First-principles data

Mo4S6TeSe, 2D sheet / DFT-HSE06 (remark: doubtful: it includes the strain energy of another functional's geometry) / energy of mixing from Mo2S3Se and Mo2S3Te as such sheets: 2.139 meV/atom